Compound & System & Functional & Remark & Orientationally averaged static electronic polarizability [Å³] \\
\hline
gaseous B(CH2Ph)Cl2 & name: (benzyl)dichloroborane & ωB97M-V without VV10//ωB97X-D3(BJ) & not checked against measurements & 18.1 \\
gaseous AlCl3(AsH3) & name: (arsine)trichloroaluminium & ωB97M-V without VV10//ωB97X-D3(BJ) & not checked against measurements & 14.5 \\